Simulation summary

Formula & Symmetry & System & Method & Remark & Result \\
\hline
methylated amorphous SiO$_{2}$ with 2.8 Si-CH$_{3}$/nm² and 1.4 OH/nm² (model of SiOCH) & - & reaction [C5H9N2]* + RuO4 → [C5H9N2]O2RuO2* at a full inhibitor layer of 1,3-dimethylimidazol-2-ylidene (bound by IMe + H* → C5H9N2*; 0.7 per nm²), 1.45 nm² supercell & r2SCAN+rVV10 & not checked against measurements; a product has no bond to the surface, and might desorb; one patch of a glass that a learned potential made; the slab may have a lower form & E(adsorbed products) − E(separated reactants) -1.15 eV \\
the reaction Mo(OH)Cl4* → MoCl4* + OH* on Si-terminated Mo3Si(110) & - & - & rev-vdW-DF2 & this method missed its lab check & activation energy from the adsorbed reactant 0.26 eV \\
an isolated pair of neutral C and Sn atoms & - & lowest electronic state found, head-on collision, by centre-of-mass energy & scalar-relativistic MP2 & not checked against measurements & distance of closest approach at 1000 eV 0.4253 Å; distance of closest approach at 3000 eV 0.2712 Å \\
pristine Cu(111) & - & reaction RuCp2 → C10H9Ru* + H* (by C-H scission; RuCp2 = bis(cyclopentadienyl)ruthenium) at a full inhibitor layer of aniline (bound by aniline → C6H6N* + ½ H2; 5.4 per nm²), 1.48 nm² supercell, gas pressure 10 Pa & transition-state theory on rev-vdW-DF2//r2SCAN+rVV10 & not checked against measurements; a surface atom is drawn up, over an unknown barrier; from a constrained structure, not a true saddle; the final products' energy is unknown; with estimated vibrations & log10 of the net rate per site in s⁻¹ at 150 °C, for this reaction in the absence of competing ones -32.7; log10 of the net rate per site in s⁻¹ at 250 °C, for this reaction in the absence of competing ones -26.4; log10 of the net rate per site in s⁻¹ at 350 °C, for this reaction in the absence of competing ones -22.1 \\
gas-phase dissociative ionization e⁻ + nPrCOOH → CH3CH2CH2CO⁺ + OH + 2 e⁻ & - & parent molecule: butyric acid & CCSD(T)//ωB97X-D3(BJ) & - & thermochemical reaction threshold ΔE(0 K) 11.26 eV \\
reaction Ni(CH2CHCH2)(Cp)* + H* → Ni(CH2CHCH2)* + CpH* on Al/Ni-terminated NiAl(110) & - & - & rev-vdW-DF2 & this method missed its lab check; the path may rise further; only an estimate, as no saddle converged & activation barrier with respect to the separately adsorbed reactants 1.83 eV \\
InAl$_{7}$N$_{8}$ & Cm & Ni replacing Al, ordered compound, not a random alloy, Wyckoff site 2a, 4 × N at d$_{avg}$ = 1.91 Å & r²SCAN & - & unpaired electron count at charge +2 1; unpaired electron count at charge +1 2; unpaired electron count at charge 0 3; unpaired electron count at charge -1 2; unpaired electron count at charge -2 1; Ni local moment for q = +2 (PAW sphere) 0.91 μ_B \\
non-crystalline HfO$_{2}$ with 6.7 F atoms per square nanometre & - & reaction Hf* + 4 F* + 2 NH3(g) → Hf vacancy + HfF4(NH3)2(g) at a top Hf atom (originally bonded to 5 F and 1 O), 1.19 nm² surface cell & rev-vdW-DF2//r2SCAN+rVV10 & not checked against measurements; one patch of a glass that a learned potential made; the surface is metastable, as it has a lower form & overall energy of reaction per atom etched 1.63 eV \\
vacant O site in amorphous In–Ga oxide (In:Ga = 3:1) & - & 180-atom model no. 4 & r2SCAN + transition-state theory & a learned potential made the glass; not checked against measurements; corrected for the glass's own relaxation; a lower path may be missing & diffusion activation energy of the defect (charge state +2, 100–400 °C) 1.32 eV; log D$_{0}$ (base 10, D$_{0}$ in cm²/s) from the Arrhenius relation D = D$_{0}$ exp(-E$_{a}$/kT), q = +2, 100 to 400 °C -1.8 \\
β-Si$_{3}$N$_{4}$(0001) (6.0 NH$_{2}$/nm², 6.0 NH/nm²) & - & surface N atom (bonded to 3 Si, and to Ru of the adsorbate; 1.1 Å below the adsorbate-free surface's top heavy atom) beside the adsorbed product of the step N-H* + Ru(EtCp)2 → N-Ru(EtCp)* + EtCpH, adsorption density 0.67 nm⁻² & PBEsol ΔSCF on r2SCAN+rVV10 geometries & its lab check passed, but had no case like this; the product may have lower forms & N 1s XPS peak position on a binding-energy scale zeroed at the adsorbate-free surface's vacuum level and calibrated with one measured line 401.10 eV; N 1s BE shift from the substrate signal 0.55 eV \\
amorphous InGaO_x (In/Ga = 2/1) & - & O atom (bonded to 3 In and 1 Ga; 2.16 Å from the defect) at interstitial H (charge -1; as H on metal; nearest metals In at 1.8 Å, In at 2.2 Å, Ga at 2.3 Å, In at 2.6 Å and Ga at 3.5 Å) & r²SCAN & not checked against measurements; a learned potential made the glass; usually not the lowest form at this charge; without the cell's charged background, about 0.2 eV higher per unit of positive charge; with the core hole its sign may differ & O 1s BE shift (initial state only) vs. mean O BE of the defect-free film 0.36 eV; defect-induced initial-state shift in the O 1s binding energy of the same atom 0.02 eV \\
α-AlF3(01-12) with one added AlF3 unit & - & reaction Al* + 3 F* + Ga(NMe2)3(g) → AlF2(NMe2)(g) + GaF(NMe2)2(g) at the added Al atom (originally bonded to 5 F), 1.92 nm² cell & rev-vdW-DF2//r2SCAN+rVV10 & r2SCAN+rVV10 missed its lab check on which materials etch & overall energy of reaction per atom etched 3.00 eV \\
the second transition state in the aqueous cleavage of the Si-N bond of Si(NHSiH3)2(NH2)-NH2 (a cluster model of silicon nitride) by water (helped by H3PO4) & - & 3 further explicit waters, etchant at 1 mol/L, associative path; at this point: 2 H transfers & ωB97M-V/SMD//B3LYP-D4 & - & Wiberg bond order (WBO) of the silicon–nitrogen bond to the leaving group 0.75; IAO charge on the central Si atom 1.71 e; q$_{IAO}$(leaving N) -0.98 e \\
polar orthorhombic (Pca21) HfO$_{2}$ with Ta on 6.25% of the cation sites and N on 3.12% of the anion sites & - & σ = 0, Hf$_{30}$Ta$_{2}$O$_{62}$N$_{2}$ SQS (one configuration), monodomain, direction 1 = longest axis, direction 3 = +P defined from the fluorite structure & DFT-LDA & not checked against measurements & C$_{11}$ 432 GPa; C$_{22}$ 423 GPa; C$_{33}$ 414 GPa; C$_{23}$ 144 GPa; C$_{13}$ 136 GPa; C$_{12}$ 171 GPa \\
4H-SiC & P6$_{3}$mc & Co at an interstitial site, spin-polarized, total moment 2 μB at charge state +1 and 1 μB at charge state 0, not the lowest-energy structure but a metastable one at charge state 0 & r²SCAN & one charge is never the lowest (negative U); one vibration describes it poorly; from an extrapolated curve; such values missed their lab check & HR factor, q = 0, starting at the q = +1 geometry 41 \\
amorphous InGaZnO4 of low density (4.75 g/cm³) & - & O atom (bonded to 2 In and 1 Zn; 3.75 Å from the defect) at an O vacancy holding one H (charge +1; as H on metal; the missing O was bonded to 1 Ga and 3 Zn; nearest metals Ga at 1.7 Å, Zn at 2.0 Å, Zn at 2.3 Å, Zn at 2.6 Å and Ga at 3.8 Å) & LAK on r2SCAN geometries & such values missed their lab check; a learned potential made the glass & ¹⁷O quadrupolar coupling constant C_Q 4.49 MHz \\
the gas-phase dissociative ionization e⁻ + SiH2(NHtBu) → SiH(NHtBu)⁺ + H + 2 e⁻ & - & - & r2SCAN-D4//ωB97X-D3(BJ) & not checked against measurements & thermochemical reaction threshold ΔE(0 K) 10.01 eV \\
c-In$_{2}$O$_{3}$ & - & N at an interstitial site, charge +1, spin 1, about C1 symmetry, nucleus: In with 6 O at 2.09 to 2.36 Å and 1 N at 2.33 Å, 2.33 Å from the atom with the most spin & DD-PBE0 on HSE06 geometries & the isotropic part lacks core polarization & A$_{iso}$(¹¹⁵In) -30.0 MHz; ¹¹⁵In anisotropic HF coupling A$_{aniso}$ (A∥ = A$_{iso}$ + 2A_aniso) 3.71 MHz \\
B1 MgO & - & P replacing O, total spin moment of 0 μB in the +3 charge state and 1 μB in the +2 charge state & HISS & it has rearranged away from the named sites; a lower electronic state was found; one charge is never the lowest (negative U); the carrier changes its orbital on the way; one vibration describes it poorly; such barriers missed their lab check, and real ones can be far lower & nonradiative electron capture barrier in the Marcus approximation, charge state +3 before capture 0.15 eV; classical activation energy for hole capture at charge +2, from the CC diagram 0.02 eV; Marcus activation energy for hole capture by the defect in charge state +2 0.00 eV \\
amorphous-phase AlN & - & one He atom, at the bottleneck found in one amorphous cell, encircled by 4 Al and 4 N atoms, centered 1.69 Å from the closest unperturbed network atom, He and Al making the closest contact at 1.82 Å & r2SCAN+rVV10 & a learned potential made the glass & length of the diffusive jump over the energy barrier 4.6 Å; maximum net displacement of a glass atom in the jump over the barrier 0.3 Å; hopping barrier for that one jump from its shallower minimum, using coarser settings 0.78 eV; ΔE‡ for that one hop from the deeper to the shallower site (coarser settings) 1.21 eV \\
ZrO2 & P42/nmc & Be on Zr's site & DD-RSH-CAM & this charge state isn't settled & nearest-neighbour Be–O distance, charge state +4 1.52 Å; displacement of Be from the lattice site in charge state +4 1.10 Å; nearest-neighbour Be–O distance, charge state +3 1.56 Å; displacement of Be from the lattice site in charge state +3 0.84 Å; nearest-neighbour Be–O distance, charge state -2 1.61 Å; displacement of Be from the lattice site in charge state -2 1.01 Å \\
F solute at the Σ3 (111)[1$\bar{1}$0] STGB in fcc Rh & - & Γ = 1/0.75 atoms/nm² & r²SCAN & only its sign was checked against measurements; the host has moments that may be an artifact & Rice-Wang change in work of separation per solute atom, solute at its most stable site on either fracture surface (negative if embrittling) -3.54 eV; areal change in separation energy caused by the solute, for the most favorable site on either fracture surface -0.76 J/m2 \\
H$_{2}$ interstitial in amorphous Ga$_{2}$O$_{3}$ & - & - & DD-PBE0 & a learned potential made the glass; not checked against measurements & scatter (one standard deviation) among sites beside voids of the lowest single-step reaction barrier from H$_{2}$ to one H on a metal atom and an OH group in charge state 0 0.34 eV; scatter (one standard deviation) among sites beside voids of the barrier for the easiest single jump of H$_{2}$ to another position in charge state 0 0.21 eV \\
heavily antimony-doped ZnO (P63mc, 2.78% of the zinc replaced, 1.2×10²¹ dopant atoms/cm³) & - & without spin-orbit coupling, r2SCAN cell size and shape kept as before doping, periodically spaced neutral dopants, local point group 3m & HSE06 on r2SCAN geometries & this method missed its lab check; another form is close in energy, and other methods may prefer it & conductivity effective mass along c (pristine host, rigid-band model, same electron density) 0.435 m_e; rigid-band optical mass m*$_{opt}$ perpendicular to c of the undoped crystal at matched electron density 0.453 m_e \\